DFT results

With PBEsol, we obtain for monoclinic Ca2Au2Cu3 (C2/m) (uniaxial strain ε = +1.2% along [001]) a volume per atom of 18.5 Å³/atom.